cubic RhZnSn (110) (F-43m) (8.6 Å thick) was studied in HISS, where its DOS within ~0.2 eV of EF equals 0.400 states/eV per atom.
Within DFT (PBEsol), the (11-20) surface of Sn3Ge4C (P3m1) (10.1 Å film) is found to have a DOS within ~0.2 eV of EF of 0.271 states/eV per atom.
Within DFT (PBEsol), orthorhombic ScNiP (100) (Pnma) (12.5 Å thick) is found to have a DOS within ~0.2 eV of EF of 0.485 states/eV per atom.
hexagonal Hf4C2AsTe (P-6m2) was studied in hybrid DFT (HSE06), where its DOS within ~0.2 eV of EF equals 0.238 states/eV per atom.